Computed values

1. CdSeO3 (space group Pnma): r2SCAN+rVV10 highest Γ-point phonon frequency without LO–TO splitting 792 cm^-1, absolute Raman efficiency of the dominant line in the 120–400 cm⁻¹ window 57.7 10⁻⁹ per cm and steradian, Raman area ratio A_peak/A_total (strongest peak within 120–400 cm⁻¹ over full spectrum) 7 %, total Raman dS/dΩ (non-LO modes, 120–400 cm⁻¹) 239.1 10⁻⁹ per cm and steradian